{"formula": "bare w-ZnO(10-10)", "case": "C atom (in C4H12HfN2; bonded to 3 H and N; C-N 1.46 Å) of the adsorbed product of the step Hf(NMe2)3* → Hf(NMe2)2* + NMe2* (earlier: Hf(NMe2)4 dissociates at its bond to NMe2), at a coverage of 0.75/nm²", "xc": "r2SCAN ΔSCF on r2SCAN+rVV10 geometries", "remark": "not checked against measurements; the product may have lower forms", "C 1s binding energy minus that of C bonded to 3 H and one N in Hf(NMe2)4 gas [eV]": 0.17, "carbon 1s chemical shift (initial-state part, relative to carbon bonded to 3 H and N in TDMAH vapour) [eV]": 1.44, "electronic relaxation contribution to the carbon 1s core-electron binding energy shift relative to C bound to 3 H and N in gas-phase Hf[N(CH3)2]4 [eV]": -1.27}
{"formula": "amorphous SiO2 with 4.1 OH per nm²", "case": "C atom (in C6H16NSi; bonded to 2 H, N and C; one of 2 alike) of the adsorbed product of the step O-H* + SiMe3(NEt2) → O-SiMe2(NEt2)* + CH4, coverage 0.69 per nm²", "xc": "HSE06 ΔSCF on r2SCAN+rVV10 geometries", "remark": "not checked against measurements; one small patch, and a learned potential made the glass; the surface is metastable, as it has a lower form; the product may have lower forms", "core-level C 1s binding-energy shift (relative to C bonded to 2 H, N and C in gaseous SiMe3(NEt2)) [eV]": -0.07}
{"formula": "amorphous HfO2 surface at a coverage of 6.7 OH per nm²", "case": "C atom (in C3H7Cl2Si; bonded to 3 H and C) of reacted Si(nPr)Cl3 (split into C3H7Cl2Si (on O) and Cl (on Hf)), at a coverage of 0.84/nm²", "xc": "PBEsol ΔSCF on r2SCAN+rVV10 geometries", "remark": "not checked against measurements; one small patch, and a learned potential made the glass; other products may be lower", "core-level C 1s binding-energy shift (relative to C bonded to 3 H and C in gaseous Si(nPr)Cl3) [eV]": -1.33}
{"formula": "clean RuAl(110) surface", "case": "C atom (bonded to H, 2 C and Ru; one of 4 alike) of intact adsorbed (benzene)(1,3-cyclohexadiene)ruthenium, at a coverage of 1.00/nm²", "xc": "RPBE ΔSCF on r2SCAN+rVV10 geometries", "remark": "not checked against measurements; partly dissociated, with a bond stretched by over 18%; at best metastable, as a reacted form is lower", "core-level C 1s binding-energy shift (relative to C bonded to H, 2 C and Ru in gaseous Ru(C6H6)(chd), 1.41, 1.42 and 2.21 Å from its heavy neighbours, after adding the adsorbate-free surface's work function) [eV]": -1.37}
{"formula": "Si(100)-(2×1) with two Cl atoms per dimer, one at each end", "case": "C atom (in C4H10Ga; bonded to 2 H, C and Ga; one of 2 alike) of reacted GaEt3 (split into C4H10ClGa (with Cl from the slab, with no bond to the surface) and C2H5 (on Si)), at a coverage of 0.85/nm²", "xc": "r2SCAN ΔSCF on r2SCAN+rVV10 geometries", "remark": "not checked against measurements; other products may be lower", "core-level C 1s binding-energy shift (relative to C bonded to 2 H, C and Ga in gaseous GaEt3) [eV]": -0.65, "initial-state part of the C 1s shift (relative to C bonded to 2 H, C and Ga in gaseous GaEt3) [eV]": 0.54, "final-state (screening) part of the C 1s shift (relative to C bonded to 2 H, C and Ga in gaseous GaEt3) [eV]": -1.19}
{"formula": "pristine Mo(110)", "case": "C atom (bonded to H and 2 C) of intact adsorbed Pt(MeCp)Me3, at a coverage of 0.89/nm²", "xc": "PBEsol ΔSCF on r2SCAN+rVV10 geometries", "remark": "not checked against measurements; partly dissociated, with a bond stretched by over 18%", "core-level C 1s binding-energy shift (relative to C bonded to H, 2 C and Pt in gaseous Pt(MeCp)Me3, 1.43, 1.43 and 2.33 Å from its heavy neighbours, after adding the adsorbate-free surface's work function) [eV]": -1.54}
{"formula": "4H-SiC", "sg": "P63mc", "case": "Hf incorporated on the Si sublattice (Hf_Si), 4H polytype, charge 0, on the Si site with 4 C at 1.88 to 1.89 Å, atom: C with 3 Si at 1.85 Å and 1 Hf at 2.09 Å, 2.1 Å from the defect", "xc": "HSE06 ΔSCF on r2SCAN geometries", "remark": "such values missed their lab check", "C 1s core-level shift relative to the same site in the perfect crystal [eV]": -0.62, "C 1s core-level shift with respect to the site-averaged pristine bulk value [eV]": -0.65}
{"formula": "cubic C", "sg": "Fd-3m", "case": "As–H defect pair (As_C–H_i), charge 0, atom: C with 3 C at 1.49 to 1.55 Å and 1 As at 1.79 Å, 1.8 Å from the defect", "xc": "r2SCAN ΔSCF", "remark": "such values missed their lab check", "C 1s core-level binding energy shift from the defect-free crystal [eV]": -1.04, "C 1s BE shift due to initial-state effects, relative to the perfect lattice [eV]": -0.77, "final-state relaxation contribution to the C 1s BE shift from the perfect-lattice value [eV]": -0.27}
{"formula": "bare (100)-oriented germanium surface with asymmetric dimers in a primitive (2×2) pattern", "case": "C atom (in C9H24HfN3; bonded to 3 H and C; C-C 1.51 Å; one of 2 alike) of the adsorbed product of the step Hf(NEtMe)4 → Hf(NEtMe)3* + NEtMe*, at a coverage of 0.78/nm²", "xc": "PBEsol ΔSCF on r2SCAN+rVV10 geometries", "remark": "not checked against measurements; the product may have lower forms", "shift in C 1s binding energy from that of C bonded to 3 H and another C in tetrakis(ethylmethylamino)hafnium vapour [eV]": -0.64}
{"formula": "pristine Ru(0001)", "case": "C atom (in CH3; bonded to 3 H, and to 3 Ru of the surface) of reacted HfCp2Me2 (split into C11H13Hf (on Ru) and CH3 (on Ru)), at a coverage of 0.99/nm²", "xc": "r2SCAN ΔSCF on r2SCAN+rVV10 geometries", "remark": "not checked against measurements; other products may be lower", "core-level C 1s binding-energy shift (relative to C bonded to 3 H and Hf in gaseous HfCp2Me2, after adding the adsorbate-free surface's work function) [eV]": 0.88, "initial-state part of the C 1s shift (relative to C bonded to 3 H and Hf in gaseous HfCp2Me2, after adding the adsorbate-free surface's work function) [eV]": 3.61, "final-state (screening) part of the C 1s shift (relative to C bonded to 3 H and Hf in gaseous HfCp2Me2, after adding the adsorbate-free surface's work function) [eV]": -2.73}
{"formula": "pristine Ta(110)", "case": "C atom (in C2H5O; bonded to 3 H and C) of reacted EtOH (split into C2H5O (on Ta) and H (on Ta)), at a coverage of 0.81/nm²", "xc": "PBEsol ΔSCF on r2SCAN+rVV10 geometries", "remark": "not checked against measurements; other products may be lower", "core-level C 1s binding-energy shift (relative to C bonded to 3 H and C in gaseous EtOH, after adding the adsorbate-free surface's work function) [eV]": -0.97}
{"formula": "Ir(111)-(2×2)-O (θ = 1/4, fcc sites)", "case": "C atom (in CH3In; bonded to 3 H and In) of reacted InMe3 (split into CH3In (on Ir) and 2 × CH3 (on Ir)), at a coverage of 0.98/nm²", "xc": "r2SCAN ΔSCF on r2SCAN+rVV10 geometries", "remark": "not checked against measurements; other products may be lower", "shift in carbon 1s binding energy from that of carbon bonded to 3 H and In in trimethylindium vapour, on adding the work function of the surface without the adsorbate [eV]": 0.19, "initial-state part of the C 1s shift (relative to C bonded to 3 H and In in gaseous InMe3, after adding the adsorbate-free surface's work function) [eV]": 2.14, "final-state (screening) part of the C 1s shift (relative to C bonded to 3 H and In in gaseous InMe3, after adding the adsorbate-free surface's work function) [eV]": -1.95}
{"formula": "amorphous InGaZnO4 surface at a coverage of 6.9 OH per nm²", "case": "C atom (bonded to 3 H and N; one of 4 alike) of intact adsorbed SiMe2(NMe2)2, at a coverage of 0.86/nm²", "xc": "r2SCAN ΔSCF on r2SCAN+rVV10 geometries", "remark": "not checked against measurements; one small patch, and a learned potential made the glass; the surface is metastable, as it has a lower form; a bond of the surface opens", "C 1s core-level binding energy minus that of C bonded to 3 H and one N in SiMe2(NMe2)2(g) [eV]": -0.50, "C 1s XPS binding energy shift due to initial-state effects, relative to C attached to 3 H and N in bis(dimethylamino)dimethylsilane (BDMADMS) vapor [eV]": 0.42, "final-state screening contribution to the C 1s core-level shift vs C bound to 3 H and one N in gaseous bis(dimethylamino)dimethylsilane [eV]": -0.92}
{"formula": "hydroxylated (0001) surface of α-Al2O3 with a bridging OH density of 15.3 nm⁻²", "case": "C atom (bonded to 3 H and C; one of 2 alike) of intact adsorbed ZnEt2, at a coverage of 0.73/nm²", "xc": "HSE06 ΔSCF on r2SCAN+rVV10 geometries", "remark": "not checked against measurements", "core-level C 1s binding-energy shift (relative to C bonded to 3 H and C in gaseous ZnEt2) [eV]": -1.47}
{"formula": "bare Pnma-NiSi(010) (shortest cell edge along b)", "case": "C atom (in C10H10Ru; bonded to 2 C and Ru, and to Si of the surface) of reacted RuCp2 (rearranged), at a coverage of 0.89/nm²", "xc": "PBEsol ΔSCF on r2SCAN+rVV10 geometries", "remark": "not checked against measurements; the thin slab distorts; the surface is metastable, as it has a lower form; other products may be lower", "ΔBE(C 1s) vs. C bonded to H, 2 C and Ru in RuCp2(g) after adding Φ of the adsorbate-free surface [eV]": -0.83}
{"formula": "Si0.5Ge0.5(100)-(2×1), with one H on each dimer atom", "case": "C atom (in C4F6; bonded to 2 F and C, and to Si of the surface) of reacted hexafluorobutadiene (inserted into a surface Ge-Si bond), coverage 0.82 per nm²", "xc": "HSE06 ΔSCF on r2SCAN+rVV10 geometries", "remark": "not checked against measurements; one random arrangement of the alloy; other products may be lower", "C 1s binding energy shift relative to C bonded to 2 F and C in gas-phase C4F6 [eV]": -2.46}